We ran r2SCAN on GaAlPAs in P3m1 and found that its mean atomic volume is 22 Å3/atom.
We ran HSE06 on the ordered PbSe0.5Te0.5(001) surface in I4_1/amd, tetragonal (9.4 Å thick) and found that its surface energy is 0.2 J m⁻².
When CaCu4Zn2 intermetallic in I4/mmm, tetragonal is calculated with PBEsol, the mean atomic volume is 14 Å3/atom.
When the (010) surface of YAgSi in Pnma (8.3 Å film) is calculated with HSE06, the computed E_g is 0.0 eV.